Calculated properties

## Ag4NaKS3 (Cm)
rSCAN results
remark: doubtful: it includes the strain energy of another functional's geometry
mixing energy relative to K2Ag4S3 and Na2Ag4S3 in the C2/m structure: 10.16 meV per atom